Calculated properties

With PET-MAD-S 1.6 (machine-learned potential), we obtain for GaAl3SbAs3 (#160) a K0 of 62 GPa. With PET-OMAD-S (machine-learned potential), we obtain for Re3Ti5 (#25) a K0 of 165 GPa. With PBEsol, we obtain for CuFeHf2 (#225) a K0 of 161 GPa. With EAM (force field), we obtain for CuPt5PdCo4Fe (#6) a K0 of 219 GPa. Calculations on Mg2Ge2PSb3 (#5) with HSE06 yield a K0 of 50 GPa. With PBEsol, we obtain for Ga3Ba2Si (#187) a K0 of 46 GPa. Calculations on CoMo5Ta6 (#71) with PBEsol yield a K0 of 245 GPa. With r2SCAN, we obtain for Hg4SSe3 (#38) a K0 of 52 GPa. With PBEsol, we obtain for Ni8Rh4W3Nb (#139) a K0 of 272 GPa. Calculations on CaRbH3 (#221) with HSEsol yield a K0 of 27 GPa. With r2SCAN, we obtain for orthorhombic InS a K0 of 29 GPa. With PET-MAD-S 1.6 (machine-learned potential), we obtain for BaHBrCl (Pm) a K0 of 29 GPa. Calculations on AlInCu (#46) with PET-OMat-S (machine-learned potential) yield a K0 of 74 GPa. With PBEsol, we obtain for Al2Cu2SSe3 (#5) a K0 of 78 GPa. With MACE-MPA-0 (machine-learned potential), we obtain for Cu2HgSnSe2S2 (Fmm2) a K0 of 54 GPa. With PET-MAD-S 1.6 (machine-learned potential), we obtain for K2TeIBr3 (#42) a K0 of 11 GPa. Calculations on Ag2Au7 (#162) with PBEsol yield a K0 of 163 GPa. With Stillinger-Weber (force field), we obtain for Zn4TeSSe2 (Pm) a K0 of 80 GPa. Experimentally, CaO (Fm-3m) has a bulk modulus of 105.9 GPa (lime, adiabatic, ultrasonic). Calculations on rock-salt CaO with rigid-ion Morse (force field) yield a K0 of 120 GPa. With PET-OMat-S (machine-learned potential), we obtain for ZnRu2Y3 (#123) a K0 of 82 GPa. With EAM (force field), we obtain for Ag4Pd3 (#71) a K0 of 133 GPa. With PET-OMat-S (machine-learned potential), we obtain for HgCd2Se2Te (#8) a K0 of 39 GPa. With PBEsol, we obtain for CuAg3Co2 (#156) a K0 of 150 GPa. With PBEsol, we obtain for ZrIrNiAl (F-43m) a K0 of 195 GPa. With PBEsol, we obtain for Hg2CuBS4 (#82) a K0 of 84 GPa. With MACE-MPA-0 (machine-learned potential), we obtain for NbCa2N3 (#36) a K0 of 88 GPa. Calculations on Sn4AuIr (#123) with PET-OMat-S (machine-learned potential) yield a K0 of 78 GPa. Calculations on Bi2SO6 (#15) with MACE-MPA-0 (machine-learned potential) yield a K0 of 112 GPa. Calculations on Cu2NiTi (#129) with PBEsol yield a K0 of 170 GPa. With PBEsol, we obtain for RbCuH2 (Fd-3m) a K0 of 41 GPa. Calculations on CoAgCu (C2/m) with EAM (force field) yield a K0 of 128 GPa. With MACE-MPA-0 (machine-learned potential), we obtain for SnRuSc2 (#123) a K0 of 77 GPa.